First-principles data

Q: What does r²SCAN give for Ca2B5 (C2/c, #15) (remark: metallic, and in good metals electrons carry most of the heat)?
A: The ratio of bulk to shear moduli (K/G) is 1.61, the speed of longitudinal sound waves is 8.48 km s⁻¹, the shear wave velocity is 4.94 km s⁻¹, the Debye velocity is 5.48 km s⁻¹, the Debye characteristic temperature is 691 K and the minimum lattice thermal conductivity is 1.8 W/mK.